Calculated properties

Within HSE06+D3, Al4Ga4S4Se3Te (No. 156) is found to have an energy of mixing from GaAlTeS and GaAlSeS in the P3m1 structure of 1.047 meV/atom.